Relaxed structures from a DFT study of Co on Mg's site in Mg3CdTe4 (P-43m)

They can include metastable forms and reference structures, such as a clean host or a free molecule. Learned potentials proposed many of the starting structures, and made any amorphous part.

A periodic cell (Cd6CoMg17Te24, charge +1, atomic moments summing to 3.3 μB), relaxed in r2SCAN+rVV10:
48
Lattice="6.4584 -6.4584 6.4584 6.4584 -6.4584 -6.4584 6.4584 12.9167 0" pbc="T T T"
Te 11.31 -1.658 -4.806
Te 8.085 1.634 -4.791
Te 11.293 4.821 -4.792
Te 7.945 -4.727 -4.709
Mg 9.685 -0.032 -3.253
Mg 9.694 6.486 -3.252
Mg 9.68 -6.452 -3.205
Co 6.458 -3.233 -3.226
Mg 12.939 3.193 -3.232
Te 4.967 -4.714 -1.733
Te 7.95 -1.746 -1.737
Te 8.109 4.85 -1.651
Te 11.282 -11.271 -1.633
Te 8.117 -8.113 -1.621
Te 11.311 -4.864 -1.621
Te 14.572 -1.65 -1.636
Te 4.803 1.649 -1.618
Te 11.276 1.597 -1.648
Cd 6.482 -6.458 -0.024
Cd 12.965 -6.479 0.02
Mg 9.685 -3.265 -0.037
Mg 3.234 -3.198 -0.032
Mg 16.151 -3.235 0.016
Cd 6.436 -0.011 -0.022
Cd 12.935 -0.011 -0.013
Cd 19.335 0.012 0.019
Mg 3.216 3.249 0.039
Mg 9.689 3.222 -0.029
Mg 16.163 3.203 0.038
Cd 6.454 6.457 -0.012
Te 8.114 -4.842 1.624
Te 4.807 -1.622 1.63
Te 11.258 -1.642 1.591
Te 8.106 1.596 1.59
Te 11.269 4.854 1.589
Te 8.122 8.091 1.594
Te 11.431 -8.195 1.748
Te 14.527 1.654 1.653
Mg 6.463 -3.233 3.219
Mg 12.896 -3.2 3.228
Mg 9.698 -0.006 3.218
Mg 6.501 3.187 3.227
Mg 12.876 3.263 3.226
Mg 9.684 6.458 3.222
Mg 9.7 -6.471 3.253
Te 8.069 -8.061 4.835
Te 8.102 -1.651 4.824
Te 11.272 1.635 4.824

A periodic cell (Cd6CoMg17Te24, charge +3), relaxed in r2SCAN+rVV10:
48
Lattice="6.4584 -6.4584 6.4584 6.4584 -6.4584 -6.4584 6.4584 12.9167 0" pbc="T T T"
Te 11.329 -1.685 -4.789
Te 8.05 1.641 -4.759
Te 11.302 4.813 -4.753
Te 7.846 -4.622 -4.616
Mg 9.723 -0.009 -3.312
Mg 9.642 6.476 -3.306
Mg 9.669 -6.468 -3.165
Co 6.438 -3.217 -3.207
Mg 12.949 3.151 -3.229
Te 5.028 -4.632 -1.817
Te 7.86 -1.817 -1.823
Te 11.265 1.583 -1.653
Te 8.106 4.87 -1.655
Te 11.272 -11.251 -1.639
Te 11.296 -4.875 -1.614
Te 14.574 -1.654 -1.621
Te 4.783 1.679 -1.618
Te 14.566 4.791 -1.617
Mg 9.685 3.228 -0.062
Cd 6.523 -6.501 0.013
Cd 13.022 -6.445 -0.002
Mg 9.705 -3.295 -0.006
Mg 3.193 -3.152 -0.006
Mg 16.139 -3.238 0.037
Cd 12.924 -0.021 -0.024
Cd 19.225 -0.024 -0.01
Cd 6.358 0.055 0.025
Mg 16.133 3.155 0.036
Mg 3.215 3.311 0.036
Cd 6.446 6.463 -0.017
Te 8.101 -4.84 1.62
Te 4.793 -1.613 1.632
Te 11.23 -1.624 1.582
Te 8.124 1.585 1.565
Te 11.242 4.871 1.567
Te 8.132 8.083 1.579
Te 14.488 1.677 1.663
Te 11.479 -8.275 1.836
Mg 6.456 -3.224 3.216
Mg 12.876 -3.15 3.231
Mg 9.707 0.014 3.231
Mg 6.529 3.166 3.239
Mg 12.836 3.287 3.236
Mg 9.664 6.452 3.228
Mg 9.675 -6.437 3.297
Te 8.052 -8.037 4.847
Te 8.086 -1.648 4.82
Te 11.262 1.648 4.846

A periodic cell (Cd6CoMg17Te24, charge +3, atomic moments summing to 1.9 μB), relaxed in r2SCAN+rVV10 with forces of up to 0.20 eV/Å left:
48
Lattice="6.4584 -6.4584 6.4584 6.4584 -6.4584 -6.4584 6.4584 12.9167 0" pbc="T T T"
Te 11.338 -1.692 -4.789
Te 8.073 1.623 -4.745
Te 11.313 4.831 -4.743
Te 7.989 -4.691 -4.603
Co 6.46 -3.236 -3.266
Mg 9.73 -0.041 -3.278
Mg 9.658 6.495 -3.273
Mg 9.736 -6.492 -3.193
Mg 12.957 3.163 -3.221
Te 4.964 -4.629 -1.798
Te 7.949 -1.817 -1.81
Te 11.278 1.582 -1.651
Te 8.11 4.863 -1.659
Te 11.285 -11.243 -1.619
Te 8.127 -8.112 -1.627
Te 11.342 -4.902 -1.595
Te 14.591 -1.655 -1.626
Te 4.795 1.655 -1.628
Cd 6.521 -6.448 -0.053
Cd 6.4 -0.024 -0.062
Mg 9.689 3.224 -0.058
Cd 13.025 -6.487 0.03
Mg 9.719 -3.291 -0.042
Mg 3.193 -3.171 -0.039
Mg 16.156 -3.238 0.039
Cd 12.936 -0.016 -0.021
Cd 19.276 0.019 0.023
Mg 16.138 3.19 0.031
Mg 3.245 3.262 0.027
Cd 6.456 6.455 -0.019
Te 8.115 1.555 1.543
Te 11.26 4.893 1.544
Te 8.099 -4.822 1.605
Te 4.816 -1.637 1.605
Te 11.245 -1.629 1.58
Te 8.129 8.083 1.586
Te 14.507 1.682 1.667
Te 11.387 -8.226 1.872
Mg 6.458 -3.23 3.205
Mg 12.88 -3.167 3.23
Mg 9.688 -0.012 3.228
Mg 6.542 3.15 3.232
Mg 12.831 3.292 3.226
Mg 9.692 6.465 3.229
Mg 9.638 -6.427 3.275
Te 8.094 -1.679 4.838
Te 11.259 1.634 4.834
Te 8.027 -8.028 4.857

A periodic cell (Cd6CoMg17Te24, charge +3, atomic moments summing to 3.2 μB), relaxed in r2SCAN+rVV10:
48
Lattice="6.4584 -6.4584 6.4584 6.4584 -6.4584 -6.4584 6.4584 12.9167 0" pbc="T T T"
Te 11.325 -1.684 -4.77
Te 8.079 1.636 -4.745
Te 11.306 4.814 -4.744
Te 7.93 -4.714 -4.626
Mg 9.74 -0.007 -3.251
Mg 9.648 6.456 -3.253
Mg 9.739 -6.506 -3.211
Co 6.462 -3.233 -3.224
Mg 12.963 3.162 -3.223
Te 4.957 -4.681 -1.793
Te 7.95 -1.763 -1.793
Te 11.295 -11.242 -1.615
Te 8.145 -8.122 -1.626
Te 11.333 -4.891 -1.623
Te 14.597 -1.644 -1.622
Te 11.3 1.6 -1.634
Te 4.775 1.666 -1.621
Te 8.086 4.844 -1.645
Cd 6.508 -6.478 -0.054
Mg 9.722 -3.269 -0.064
Mg 3.193 -3.188 -0.061
Cd 6.414 0.01 -0.057
Mg 9.687 3.223 -0.053
Cd 13.025 -6.455 0.018
Mg 16.158 -3.238 0.029
Cd 12.945 -0.016 -0.012
Cd 19.274 -0.016 0.012
Mg 16.152 3.184 0.048
Cd 6.448 6.452 -0.01
Mg 3.23 3.269 0.051
Te 8.094 -4.814 1.57
Te 4.823 -1.644 1.576
Te 11.242 -1.63 1.583
Te 8.12 1.567 1.559
Te 11.255 4.883 1.554
Te 8.135 8.084 1.584
Te 14.521 1.675 1.683
Te 11.437 -8.205 1.847
Mg 6.46 -3.232 3.199
Mg 12.872 -3.172 3.227
Mg 9.684 -0.018 3.231
Mg 6.553 3.169 3.231
Mg 12.825 3.275 3.22
Mg 9.695 6.469 3.23
Mg 9.635 -6.412 3.259
Te 8.036 -8.037 4.829
Te 8.083 -1.679 4.845
Te 11.258 1.626 4.835

A periodic cell (Cd6CoMg17Te24, charge -1, atomic moments summing to 1.9 μB), relaxed in r2SCAN+rVV10:
48
Lattice="6.4584 -6.4584 6.4584 6.4584 -6.4584 -6.4584 6.4584 12.9167 0" pbc="T T T"
Cd 6.509 -6.418 -6.399
Te 11.29 -1.633 -4.811
Te 8.088 1.629 -4.816
Te 11.292 4.828 -4.807
Te 8.077 -4.788 -4.737
Co 6.483 -3.267 -3.362
Mg 9.685 -6.464 -3.227
Mg 9.618 -0.065 -3.191
Mg 12.931 3.217 -3.226
Mg 9.755 6.523 -3.189
Te 4.942 -4.68 -1.768
Te 7.966 -1.78 -1.777
Te 8.112 4.842 -1.652
Te 11.29 -11.281 -1.606
Te 11.29 -4.847 -1.604
Te 1.627 -1.622 -1.619
Te 14.558 -1.647 -1.638
Te 4.822 1.645 -1.617
Te 11.266 1.607 -1.646
Te 14.559 4.809 -1.612
Cd 6.411 -6.376 -0.096
Mg 3.295 -3.246 -0.058
Mg 9.613 -3.21 -0.065
Cd 6.51 -0.087 -0.091
Mg 16.151 -3.231 0.023
Cd 12.915 -0.004 0.005
Mg 3.208 3.205 0.041
Mg 9.688 3.227 0
Cd 6.468 6.451 0.005
Mg 9.728 -9.653 0.059
Cd 12.857 -6.522 0.079
Te 8.088 -4.831 1.628
Te 4.832 -1.632 1.631
Te 11.248 -1.643 1.613
Te 8.083 1.609 1.608
Te 14.55 1.627 1.639
Te 11.294 4.85 1.605
Te 8.123 8.1 1.613
Te 11.332 -8.162 1.763
Mg 9.701 -6.462 3.222
Mg 6.461 -3.232 3.23
Mg 12.903 -3.224 3.224
Mg 9.673 -0.004 3.235
Mg 6.454 3.195 3.232
Mg 12.922 3.253 3.221
Mg 9.704 6.463 3.234
Te 8.086 -1.634 4.85
Te 11.285 1.638 4.823

A periodic cell (Cd6CoMg17Te24, charge -3), relaxed in r2SCAN+rVV10:
48
Lattice="6.4584 -6.4584 6.4584 6.4584 -6.4584 -6.4584 6.4584 12.9167 0" pbc="T T T"
Te 11.238 -1.637 -4.827
Te 8.066 1.601 -4.845
Te 11.317 4.849 -4.847
Te 7.927 -4.622 -4.628
Mg 9.594 -6.387 -3.322
Co 6.465 -3.235 -3.23
Mg 12.876 -3.223 -3.225
Mg 9.568 -0.079 -3.16
Mg 6.447 3.185 -3.218
Mg 12.93 3.262 -3.22
Mg 9.816 6.532 -3.167
Te 5.006 -4.624 -1.835
Te 7.922 -1.843 -1.831
Te 11.232 -4.798 -1.663
Te 1.694 -1.672 -1.666
Te 8.117 4.832 -1.652
Te 11.302 -11.289 -1.616
Te 8.106 -8.077 -1.618
Te 14.551 -1.64 -1.624
Te 4.811 1.607 -1.618
Te 11.266 1.62 -1.644
Mg 3.349 -3.296 -0.077
Mg 9.575 -3.176 -0.074
Cd 6.59 -0.111 -0.105
Cd 12.789 6.561 -0.103
Mg 9.79 -9.588 0.046
Mg 16.15 -3.234 0.048
Cd 12.925 0.02 0.027
Mg 3.131 3.128 0.046
Mg 9.689 3.228 0.022
Cd 6.457 6.427 0.023
Cd 12.708 -6.56 0.059
Cd 0.216 0.093 0.052
Te 8.1 -4.85 1.626
Te 4.815 -1.609 1.617
Te 11.27 -1.644 1.628
Te 14.599 1.635 1.627
Te 8.108 8.092 1.627
Te 8.088 1.654 1.66
Te 11.287 4.802 1.663
Te 11.457 -8.307 1.833
Mg 9.784 -6.538 3.132
Mg 6.456 -3.228 3.202
Mg 9.666 -0.016 3.242
Mg 12.958 3.217 3.231
Mg 9.71 6.471 3.248
Te 8.076 -1.63 4.839
Te 11.289 1.629 4.831

A periodic cell (Cd6CoMg17Te24, charge -2, atomic moments summing to 1.4 μB), relaxed in r2SCAN+rVV10:
48
Lattice="6.4584 -6.4584 6.4584 6.4584 -6.4584 -6.4584 6.4584 12.9167 0" pbc="T T T"
Te 11.265 -1.646 -4.809
Te 8.062 1.622 -4.833
Te 11.288 4.817 -4.817
Te 8.013 -4.733 -4.721
Mg 9.64 -6.426 -3.265
Co 6.566 -3.246 -3.224
Mg 12.898 -3.241 -3.206
Mg 9.618 -0.041 -3.208
Mg 12.929 3.238 -3.219
Mg 9.756 6.501 -3.199
Te 4.933 -4.694 -1.778
Te 7.999 -1.727 -1.739
Te 11.257 1.628 -1.652
Te 8.098 4.824 -1.664
Te 8.112 -8.098 -1.611
Te 11.277 -4.848 -1.618
Te 14.561 -1.645 -1.643
Te 4.785 1.64 -1.625
Cd 6.415 -6.369 -0.096
Mg 3.301 -3.256 -0.066
Mg 9.62 -3.211 -0.062
Mg 9.755 -9.659 0.044
Mg 16.147 -3.235 0.025
Cd 0.119 0.015 0.025
Cd 6.522 -0.041 -0.038
Cd 12.915 -0.001 0.007
Mg 3.167 3.192 0.041
Mg 9.689 3.245 0.006
Cd 6.463 6.442 0.014
Cd 12.813 -6.555 0.077
Te 8.104 -4.836 1.627
Te 4.8 -1.633 1.641
Te 11.24 -1.646 1.627
Te 14.567 1.632 1.639
Te 11.301 4.851 1.609
Te 8.115 8.109 1.619
Te 8.102 1.679 1.662
Te 11.377 -8.249 1.779
Mg 9.745 -6.51 3.176
Mg 6.45 -3.233 3.215
Mg 12.879 -3.248 3.23
Mg 9.667 0.006 3.238
Mg 12.923 3.232 3.203
Mg 9.704 6.47 3.229
Te 4.834 -4.829 4.828
Te 8.079 -1.629 4.831
Te 11.288 1.637 4.822
Te 14.583 4.78 4.769

A periodic cell (Cd6CoMg17Te24, atomic moments summing to 2.6 μB), relaxed in r2SCAN+rVV10:
48
Lattice="6.4584 -6.4584 6.4584 6.4584 -6.4584 -6.4584 6.4584 12.9167 0" pbc="T T T"
Cd 6.459 -6.417 -6.414
Te 11.302 -1.646 -4.818
Te 8.086 1.634 -4.811
Te 11.294 4.822 -4.808
Te 8.002 -4.736 -4.719
Mg 9.661 -6.441 -3.22
Co 6.457 -3.231 -3.226
Mg 9.662 -0.041 -3.237
Mg 12.936 3.207 -3.232
Mg 9.718 6.495 -3.235
Te 4.917 -4.727 -1.723
Te 8.002 -1.737 -1.728
Te 11.275 1.603 -1.652
Te 8.11 4.844 -1.655
Te 8.113 -8.115 -1.618
Te 11.302 -4.861 -1.612
Te 14.565 -1.65 -1.645
Te 4.807 1.648 -1.612
Cd 6.463 -6.426 -0.051
Mg 9.72 -9.694 0.039
Cd 12.921 -6.507 0.044
Mg 9.661 -3.251 -0.036
Mg 3.256 -3.213 -0.036
Mg 16.151 -3.234 0.014
Cd 6.457 -0.045 -0.048
Cd 12.926 -0.011 -0.011
Mg 3.199 3.23 0.042
Mg 9.69 3.223 -0.023
Cd 6.462 6.456 -0.011
Te 8.106 -4.847 1.637
Te 4.811 -1.62 1.638
Te 11.262 -1.646 1.602
Te 8.095 1.601 1.593
Te 14.537 1.64 1.641
Te 11.284 4.847 1.592
Te 8.12 8.094 1.602
Te 11.372 -8.185 1.737
Mg 9.717 -6.479 3.239
Mg 6.463 -3.231 3.222
Mg 12.9 -3.217 3.23
Mg 9.692 -0.004 3.216
Mg 6.475 3.188 3.226
Mg 12.904 3.262 3.225
Mg 9.693 6.456 3.219
Te 8.076 -8.061 4.844
Te 4.826 -4.823 4.824
Te 8.1 -1.637 4.824
Te 11.279 1.637 4.817

A periodic cell (Cd6CoMg17Te24, charge +2, atomic moments summing to 1.3 μB), relaxed in r2SCAN+rVV10:
48
Lattice="6.4584 -6.4584 6.4584 6.4584 -6.4584 -6.4584 6.4584 12.9167 0" pbc="T T T"
Te 8.087 1.629 -4.762
Te 11.294 4.83 -4.76
Te 8.01 -4.703 -4.642
Mg 9.732 -0.041 -3.282
Mg 9.651 6.496 -3.277
Mg 9.721 -6.485 -3.203
Co 6.461 -3.234 -3.247
Mg 12.946 3.181 -3.223
Te 4.925 -4.66 -1.789
Te 7.993 -1.795 -1.794
Te 11.276 1.591 -1.653
Te 8.11 4.855 -1.657
Te 11.277 -11.244 -1.61
Te 8.123 -8.11 -1.626
Te 11.338 -4.915 -1.594
Te 14.576 -1.659 -1.637
Te 4.802 1.65 -1.629
Cd 6.498 -6.435 -0.068
Cd 6.424 -0.035 -0.075
Mg 9.71 -3.299 -0.044
Mg 3.204 -3.17 -0.041
Mg 16.153 -3.236 0.027
Cd 12.924 -0.027 -0.018
Mg 9.691 3.223 -0.046
Cd 6.465 6.468 -0.015
Cd 13.007 -6.508 0.063
Cd 19.295 0.041 0.058
Mg 3.25 3.249 0.05
Mg 16.135 3.2 0.057
Te 8.09 -4.828 1.606
Te 11.243 -1.654 1.584
Te 4.826 -1.633 1.603
Te 8.11 1.562 1.554
Te 14.486 1.664 1.649
Te 11.268 4.889 1.556
Te 8.132 8.105 1.594
Te 4.894 4.782 1.651
Te 11.369 -8.211 1.825
Mg 6.458 -3.228 3.218
Mg 12.89 -3.184 3.229
Mg 9.696 -0.015 3.224
Mg 6.518 3.149 3.234
Mg 12.856 3.294 3.232
Mg 9.685 6.466 3.227
Mg 9.656 -6.437 3.265
Te 8.104 -1.676 4.847
Te 11.268 1.64 4.824
Te 8.035 -8.016 4.861

A periodic cell (Cd6CoMg17Te24, charge +2, atomic moments summing to 2.6 μB), relaxed in r2SCAN+rVV10 with forces of up to 0.11 eV/Å left:
48
Lattice="6.4584 -6.4584 6.4584 6.4584 -6.4584 -6.4584 6.4584 12.9167 0" pbc="T T T"
Te 11.345 -1.671 -4.787
Te 8.09 1.645 -4.761
Te 11.291 4.808 -4.763
Te 7.947 -4.721 -4.651
Mg 9.746 -0.002 -3.273
Mg 9.638 6.452 -3.272
Mg 9.73 -6.505 -3.211
Co 6.465 -3.232 -3.223
Mg 12.954 3.174 -3.23
Te 4.956 -4.697 -1.799
Te 7.957 -1.751 -1.797
Te 11.286 -11.246 -1.606
Te 8.141 -8.127 -1.625
Te 11.336 -4.907 -1.62
Te 14.582 -1.652 -1.633
Te 11.293 1.604 -1.637
Te 4.779 1.671 -1.622
Te 8.088 4.84 -1.643
Cd 6.495 -6.474 -0.06
Mg 9.716 -3.285 -0.065
Mg 3.2 -3.181 -0.061
Cd 6.424 0.009 -0.059
Mg 16.153 -3.239 0.018
Cd 12.935 -0.025 -0.014
Cd 19.288 0.004 0.049
Mg 9.688 3.223 -0.037
Cd 6.456 6.466 -0.01
Cd 13.014 -6.476 0.053
Mg 16.146 3.182 0.075
Mg 3.236 3.27 0.074
Te 8.086 -4.817 1.577
Te 4.832 -1.645 1.577
Te 11.235 -1.646 1.576
Te 8.117 1.567 1.568
Te 11.262 4.884 1.564
Te 8.139 8.097 1.584
Te 14.496 1.661 1.669
Te 11.426 -8.197 1.822
Mg 6.461 -3.229 3.219
Mg 12.878 -3.181 3.223
Mg 9.697 -0.015 3.229
Mg 6.534 3.162 3.232
Mg 12.845 3.283 3.227
Mg 9.686 6.466 3.233
Mg 9.646 -6.416 3.262
Te 8.038 -8.025 4.836
Te 11.268 1.634 4.827
Te 8.097 -1.672 4.851

A periodic cell (Cd6CoMg17Te24, charge +2, atomic moments summing to 3.9 μB), relaxed in r2SCAN+rVV10:
48
Lattice="6.4584 -6.4584 6.4584 6.4584 -6.4584 -6.4584 6.4584 12.9167 0" pbc="T T T"
Te 11.298 -1.678 -4.792
Te 8.078 1.629 -4.77
Te 11.303 4.824 -4.767
Te 7.922 -4.707 -4.676
Mg 9.695 -6.471 -3.2
Co 6.458 -3.231 -3.229
Mg 9.702 -0.027 -3.246
Mg 12.947 3.176 -3.226
Mg 9.679 6.479 -3.245
Te 4.97 -4.687 -1.747
Te 7.946 -1.769 -1.748
Te 8.119 -8.113 -1.626
Te 11.305 -4.859 -1.627
Te 14.583 -1.648 -1.628
Te 11.285 1.594 -1.64
Te 4.799 1.652 -1.626
Te 8.102 4.851 -1.647
Cd 6.5 -6.473 -0.014
Cd 12.993 -6.45 -0.01
Mg 9.705 -3.26 -0.024
Mg 3.212 -3.199 -0.022
Mg 16.155 -3.236 0.022
Cd 6.417 0.006 -0.015
Cd 12.949 -0.006 -0.011
Cd 19.306 -0.022 -0.014
Mg 9.689 3.223 -0.044
Mg 16.159 3.199 0.017
Mg 3.222 3.254 0.022
Cd 6.443 6.445 -0.009
Te 8.113 -4.833 1.612
Te 4.806 -1.628 1.617
Te 11.267 -1.625 1.591
Te 8.117 1.59 1.58
Te 11.257 4.861 1.578
Te 8.114 8.08 1.591
Te 14.545 1.671 1.663
Te 11.446 -8.212 1.78
Mg 6.462 -3.233 3.205
Mg 12.89 -3.184 3.229
Mg 9.697 -0.007 3.222
Mg 6.521 3.186 3.225
Mg 12.855 3.26 3.218
Mg 9.683 6.461 3.222
Mg 9.681 -6.449 3.258
Te 8.07 -8.068 4.824
Te 4.832 -4.806 4.823
Te 8.094 -1.661 4.822
Te 11.267 1.631 4.832

A periodic cell (Cd12CoMg35Te48, charge +1, atomic moments summing to 3.3 μB), relaxed in r2SCAN+rVV10:
96
Lattice="6.4584 12.9167 6.4584 6.4584 6.4584 -12.9167 -6.4584 12.9167 -6.4584" pbc="T T T"
Te 1.529 21.105 -17.64
Mg 3.187 19.4 -16.139
Te 4.814 21.015 -14.557
Te 4.834 14.528 -14.532
Te 1.632 17.723 -14.546
Te 4.793 27.442 -14.546
Cd 6.439 6.485 -12.886
Mg 3.263 9.685 -12.885
Cd 0.001 12.914 -12.909
Cd 6.471 12.9 -12.889
Mg 3.232 16.14 -12.909
Mg -3.223 16.15 -12.917
Cd 0.009 19.401 -12.942
Cd 6.446 19.387 -12.916
Mg 3.196 22.605 -12.936
Cd 6.454 25.835 -12.917
Te 1.651 14.524 -11.27
Te 8.091 14.561 -11.27
Te 4.821 17.741 -11.277
Te -1.619 17.758 -11.3
Te 1.629 21.012 -11.27
Te 8.087 21.015 -11.283
Te 4.81 24.192 -11.296
Te 8.09 27.457 -11.277
Te 4.929 11.179 -11.185
Mg 3.27 6.49 -9.687
Mg -0.001 9.692 -9.68
Co 6.457 9.687 -9.681
Mg -3.239 12.918 -9.678
Mg 3.268 12.892 -9.681
Mg 9.647 12.891 -9.683
Mg -0.005 16.137 -9.684
Mg 6.459 16.159 -9.68
Mg 3.23 19.381 -9.679
Mg 9.679 19.382 -9.683
Mg 6.458 22.615 -9.68
Mg 3.227 25.83 -9.685
Mg 6.455 29.053 -9.684
Te 4.923 8.191 -8.18
Te 7.988 11.182 -8.179
Te 1.637 11.282 -8.091
Te -1.659 14.554 -8.069
Te 4.824 14.562 -8.092
Te 1.624 17.742 -8.084
Te 8.091 17.745 -8.084
Te 4.825 21.013 -8.08
Te 1.635 24.197 -8.083
Te 8.111 24.192 -8.068
Te 4.825 27.456 -8.087
Cd 0.006 6.465 -6.465
Mg -3.238 9.691 -6.452
Mg 3.26 9.691 -6.482
Cd 0.003 12.92 -6.46
Cd 6.446 12.9 -6.478
Mg 9.681 16.146 -6.454
Mg 3.233 16.153 -6.454
Cd 6.471 19.39 -6.451
Mg -3.27 16.143 -6.425
Cd -0.014 19.374 -6.446
Mg 3.223 22.604 -6.445
Te 1.649 8.1 -4.842
Te -1.657 11.303 -4.818
Te 4.826 11.28 -4.814
Te 8.089 14.525 -4.841
Te 1.635 14.552 -4.821
Te -1.649 17.731 -4.81
Te 4.832 17.75 -4.818
Te 11.28 17.728 -4.817
Te 1.621 21.009 -4.808
Te 8.098 21.017 -4.808
Te 4.819 24.197 -4.813
Mg -3.226 6.455 -3.225
Mg 3.229 6.46 -3.23
Mg -0.005 9.689 -3.235
Mg 6.452 9.688 -3.213
Mg 3.229 12.924 -3.224
Mg 0.001 16.147 -3.23
Mg 6.478 16.154 -3.233
Mg 3.229 19.379 -3.224
Mg -0.019 22.604 -3.208
Te 1.631 4.817 -1.64
Te 4.816 8.092 -1.625
Te 1.628 11.284 -1.631
Te 4.835 14.558 -1.636
Te 1.632 17.738 -1.632
Te 8.121 17.763 -1.64
Te 4.818 21.015 -1.628
Te 1.615 24.218 -1.604
Mg 3.226 9.693 0.011
Cd 6.455 12.921 0.006
Mg 3.232 16.149 0
Te 4.825 11.289 1.641
Te 8.098 14.552 1.63
Te 4.83 17.744 1.627
Mg 6.457 16.146 3.221
Te 4.823 14.557 4.817

A periodic cell (Cd12CoMg35Te48, charge -1, atomic moments summing to 1.9 μB), relaxed in r2SCAN+rVV10:
96
Lattice="6.4584 12.9167 6.4584 6.4584 6.4584 -12.9167 -6.4584 12.9167 -6.4584" pbc="T T T"
Cd 0.04 19.427 -19.308
Te 1.602 21.049 -17.655
Mg 3.204 19.382 -16.155
Mg 3.228 12.916 -16.133
Mg -0.006 16.157 -16.148
Te 4.788 27.449 -14.562
Te 4.826 14.542 -14.536
Te 1.626 17.739 -14.543
Te 4.815 21.005 -14.549
Cd -0.069 19.465 -13.014
Mg 3.15 22.628 -12.984
Mg 3.264 9.716 -12.866
Cd 0.002 12.92 -12.916
Mg 3.216 16.143 -12.918
Cd 6.452 19.381 -12.92
Cd 6.434 25.83 -12.92
Cd 6.394 12.856 -12.839
Te 8.084 14.543 -11.274
Te 1.627 14.552 -11.27
Te 4.819 17.74 -11.28
Te -1.632 17.769 -11.305
Te 1.623 21.005 -11.295
Te 4.795 24.179 -11.307
Te 8.082 27.457 -11.28
Te 4.852 11.22 -11.182
Co 6.464 9.667 -9.83
Mg 0.005 9.693 -9.685
Mg -3.241 12.921 -9.673
Mg 3.244 12.899 -9.695
Mg 6.45 16.138 -9.684
Mg -0.021 16.162 -9.702
Mg 3.209 19.382 -9.701
Mg 9.694 19.386 -9.67
Mg 6.445 22.613 -9.695
Mg 3.217 25.827 -9.708
Mg 3.3 6.527 -9.65
Mg 9.608 12.847 -9.647
Te 4.932 8.243 -8.231
Te 7.967 11.13 -8.233
Te 1.624 11.292 -8.082
Te -1.651 14.572 -8.089
Te 4.816 14.551 -8.086
Te 1.625 17.742 -8.091
Te 8.09 17.743 -8.093
Te 4.814 21.01 -8.096
Te 11.283 21.015 -8.075
Te 1.622 24.193 -8.099
Te 8.094 24.186 -8.085
Te 4.813 27.46 -8.105
Cd 6.514 12.829 -6.556
Mg 3.234 3.245 -6.463
Cd 0.016 6.464 -6.464
Mg 3.286 9.663 -6.519
Cd -0.017 12.922 -6.458
Mg 3.23 16.144 -6.463
Cd -0.019 19.369 -6.45
Cd 6.465 19.389 -6.454
Mg 3.22 22.605 -6.457
Mg -3.241 9.694 -6.45
Mg -3.278 16.12 -6.413
Mg 9.683 16.143 -6.448
Te 8.076 14.525 -4.852
Te 1.656 8.106 -4.842
Te -1.633 11.273 -4.813
Te 4.821 11.288 -4.84
Te 1.632 14.555 -4.822
Te -1.647 17.741 -4.821
Te 4.825 17.744 -4.825
Te 11.274 17.744 -4.826
Te 1.628 21.01 -4.818
Te 8.093 21.009 -4.819
Te 4.814 24.202 -4.819
Mg 0.003 3.237 -3.207
Mg 3.216 6.448 -3.231
Mg 0.002 9.668 -3.228
Mg 6.442 9.681 -3.25
Mg 3.235 12.907 -3.242
Mg -0.017 16.14 -3.232
Mg 6.482 16.145 -3.246
Mg 3.227 19.372 -3.228
Mg -0.017 22.595 -3.214
Te 8.111 17.759 -1.656
Te 1.628 4.833 -1.613
Te 4.811 8.094 -1.636
Te 1.636 11.279 -1.633
Te 4.829 14.558 -1.646
Te 1.629 17.736 -1.636
Te 4.814 21.016 -1.635
Te 1.613 24.203 -1.625
Mg 3.213 9.672 0.014
Cd 6.456 12.919 0.003
Mg 3.234 16.146 -0.001
Te 4.817 11.283 1.638
Te 1.639 14.555 1.64
Te 8.092 14.563 1.634
Te 4.829 17.745 1.634
